Calculated properties

lanthanum indium mercury sulfide LaInHgS3 (Cmcm, orthorhombic), uniaxially strained by -1% along [100] / GGA-PBEsol / CBM effective mass: 0.43 m0
cubic CdS (F-43m, cubic), uniaxially strained by +2% along [110] / LDA / CBM effective mass: 0.10 m0; vs expt.: unstrained CdS (P63mc): electron mass 0.2 m_e (300 K)